Computed values

With PET-OMat-S+D3(BJ) (machine-learned potential), we obtain for Te replacing Br (TeBr) in monoclinic WCl₃Br (space group C2/m, #12) (1-in-6 replacement) a substitutional energy of 1.67 eV.
With DFT-PBEsol, we obtain for monoclinic RhCo₄Pt₃(010) surface (space group C2/m, #12) (5.3 Å thick film) an electronic density of states near the Fermi level (within about 0.2 eV) of 1.309 states/eV per atom, a spin polarization near E_F of -47.18 % and a largest local magnetic moment (spin contribution) of 2.038 Bohr magnetons.
With HISS, we obtain for hexagonal iridium(0001) surface (space group P6₃/mmc, #194) (15.5 Å thick film) a work function Φ of 5.83 eV. When Ir (fcc, Fm-3m) is measured, the work function is 5.27 eV (298 K).
Calculations on Zn substituting for Ga in YGaAl2N4 (space group Pm) (1 in 4) with DFT-r2SCAN yield a unit-cell parameter a of 5.321 Å, a b-axis length of 3.299 Å, a cell length c of 5.669 Å, an avg. dopant–NN distance (4 neighbors) of 2.010 Å and a relative change in volume per atom of 0.079 %.
With WC, we obtain for Sb replacing Bi (SbBi) in tetragonal Mg₂InBi (space group P4/mmm, #123) (1-in-8 replacement) (remark: doubtful: it includes the strain energy of another functional's geometry) a substitutional energy of -0.13 eV.
Calculations on the neutral Mg vacancy (VMg) (site 3 of 3) in tetragonal Mg₅Au₄Ge (space group P4/mmm, #123) (40-site supercell) with BEEF-vdW yield an electronic density of states near the Fermi level (within about 0.4 eV) of 0.279 states/eV per atom.
Calculations on cubic ScCoCuIn(110) surface (space group F4̄3m, #216) (8.8 Å thick film) with DFT-PBEsol yield a mean NN distance of 2.570 Å, a slab thickness d between the centres of the outermost atoms of 7.063 Å and a shortest nearest-neighbor distance of 2.467 Å.
With DFT-r2SCAN, we obtain for the (100) surface of Cs3H2F (space group I4/mmm) (10.8 Å film) an ionization potential of 2.93 eV.